First-principles data

[PBEsol+D3(BJ)] ordered InSe₀.₅S₀.₅, nanosheet, double layer, interlayer rotation 180°, S at the In top site (remark: doubtful): E_vac − E_CBM = 4.36 eV
[PBE+D3(BJ)] WSeTe, sheet, two layers, parallel, Te over Se: lattice constant a = 3.386 Å, mean nearest-neighbor separation = 2.603 Å, thickness between the outermost atoms = 10.82 Å, center-to-center interlayer distance = 7.301 Å
[r2SCAN] monoclinic PtRuNi₂Si₄ [#6] (remark: doubtful: it includes the strain energy of another functional's geometry): enthalpy of formation = -0.55 eV/atom
[rSCAN] CoPtNi4Cu2 [P3m1], 1 + 1 superlattice: average DOS within approximately ±0.4 eV of the Fermi level = 0.996 states/eV per atom, near-E_F spin polarization = -68.57 %, largest on-site spin moment = 2.033 μ_B
[PET-OMAD-S+D3(BJ) (machine-learned potential)] ordered In₀.₅Ga₀.₅S, nanosheet, double layer, interlayer rotation 180°, S at the In top site: adhesion energy between the two layers = 0.435 J/m2
[PBE+D3] ordered In₀.₅Ga₀.₅Se, nanosheet, bilayer, parallel stacking, Se over Se: adhesion energy between the two layers = 0.182 J/m2
[PW91] hexagonal Ti₂PBr [#187]: average DOS within approximately ±0.4 eV of the Fermi level = 0.533 states/eV per atom
[PET-OMAD-S (machine-learned potential)] Pd2GeSi [Pmn21]: bulk modulus B = 147 GPa
[PBEsol] TiPtSiGe [Pm], 1 + 1 superlattice: D_calc = 9.114 g/cc, mean nearest-neighbor separation = 2.530 Å, lattice constant a = 5.532 Å, length of lattice vector b = 3.617 Å, c lattice constant = 6.260 Å, ∠(a, c) of the conventional cell = 91.17 degrees
[PBE] orthorhombic TiGeSi [#22]: average DOS within approximately ±0.4 eV of the Fermi level = 0.369 states/eV per atom
[PBEsol] trigonal ordered AgAl₀.₅Ga₀.₅Te₂ [#156], superlattice with 2/2 periodicity: D_calc = 5.628 g/cc, mean nearest-neighbor separation = 2.633 Å, lattice constant a = 4.409 Å, c lattice constant = 28.84 Å, average distance between Al and its 4 nearest neighbours = 2.712 Å, average distance between Ga and its 4 nearest neighbours = 2.713 Å
[r2SCAN] tetragonal ordered Mg₀.₅Cd₀.₅SiAsP [#81], superlattice with 2/2 periodicity: electron effective mass = 0.47 m₀